DFT results

Within PBEsol, Mn2ZnGaGe2 (Cmcm) (remark: doubtful) is found to have a ΔH_mix relative to MnGaGe (I4/mmm) and MnZnGe (I4/mmm) of -11.09 meV per atom.